Q: What does transition-state theory on rev-vdW-DF2//r2SCAN+rVV10 give for the reaction O-[C6H15Si]* + HfCp(NMe2)3 → O-Hf(C5H5)(NMe2)2* + [C6H15Si]NMe2 (HfCp(NMe2)3 = (cyclopentadienyl)tris(dimethylamido)hafnium) at a full inhibitor layer of butyl(dimethylamino)dimethylsilane (bound by SiMe2(nBu)(NMe2) + H* → SiC6H15* + C2H7N; 2.1 per nm²), less one molecule per cell, on amorphous SiO2 with 4.1 OH per nm² (1.45 nm² cell, gas at 10 Pa) (remark: not checked against measurements; from a constrained structure, not a true saddle; one patch of a glass that a learned potential made; the separated products may be too high; the slab has a lower form; with estimated vibrations)?
A: The log10(r_net / s⁻¹) per site at 150 °C, competing reactions neglected is -16.2, the log10(r_net / s⁻¹) per site at 250 °C, competing reactions neglected is -13.8 and the log10(r_net / s⁻¹) per site at 350 °C, competing reactions neglected is -12.1.

Task: estimate the transition-state theory on ωB97M-V//r2SCAN+rVV10 result for the reaction ethanedithiol → C2H5S2* + H* (by S-H scission, opening one of the surface's Si-N bonds; ethanedithiol = 1,2-ethanedithiol) on non-crystalline Si3N4 with 4.3 surface NH2 and 4.3 surface NH per square nanometer (lateral cell area 1.16 nm², under 10 Pa of gas) (remark: r2SCAN+rVV10 missed its lab check on sticking probabilities; a lower path may exist; its edge-sharing tetrahedra may be unusually reactive; one patch of a glass that a learned potential made; the product can fall back, so it assumes a further step that takes 1 s; the slab has a lower form; with estimated vibrations).
Answer: log10(r_net / s⁻¹) per site at 150 °C, competing reactions neglected -7.8, log10(r_net / s⁻¹) per site at 250 °C, competing reactions neglected -9.1, log10(r_net / s⁻¹) per site at 350 °C, competing reactions neglected -9.9 and log10(r_net / s⁻¹) per site at 450 °C, competing reactions neglected -10.6